Within DFT (r2SCAN), ruthenium on Si sites in the tetragonal WSi2(110) / Ti-terminated TiN(111) coincidence interface (ground-state solute site, one solute per 0.71 nm² of interface, lattice-matched at 4:9 surface cells with a 0.2° twist, TiN strained by 1.2% and 0.4%) (remark: an idealized interface, with no sites tried inside the TiN) is found to have a shortest Ru-W distance from the solute of 2.55 Å, a shortest Ru-Ti distance from the solute of 2.59 Å, a shortest Ru-Si distance from the solute of 2.60 Å, a shortest Ru-N distance from the solute of 3.30 Å, a Bader charge of the Ru solute of -0.88 e and a Hirshfeld magnetic moment of the Ru solute of 0.00 μB.